cubic diamond (carbon), gold on a lattice site, charge -2, spin 1/2, about Cs symmetry, nucleus: C with 3 C at 1.48 to 1.49 Å and 1 Au at 1.92 Å, with the most spin / HSE06 hybrid DFT / carbon-13 contact hyperfine coupling: 59.1 MHz / dipolar part of the ¹³C hyperfine interaction, (A∥ − A_iso)/2: 39.5 MHz / ∫(ρ↑ − ρ↓) dV over the atom's Voronoi cell: 0.314 electrons / l = 0 projected spin population in the atom's PAW sphere: 0.015 electrons / p contribution to the site's PAW-sphere spin magnetisation: 0.211 electrons
4H-carborundum, pair made of vanadium incorporated on the silicon sublattice and a silicon-on-carbon antisite, 4H polytype, charge +2, spin 1/2, on the hexagonal site of C and the hexagonal site of Si, about Cs symmetry, nucleus: C with 4 Si at 1.84 to 1.89 Å, 3.68 Å from the atom with the most spin, mean of 2 alike / HSE06 hybrid DFT / carbon-13 contact hyperfine coupling: 3.84 MHz / dipolar part of the ¹³C hyperfine interaction, (A∥ − A_iso)/2: 0.79 MHz / ∫(ρ↑ − ρ↓) dV over the atom's Voronoi cell: 0.003 electrons / l = 0 projected spin population in the atom's PAW sphere: 0.001 electrons / p contribution to the site's PAW-sphere spin magnetisation: 0.002 electrons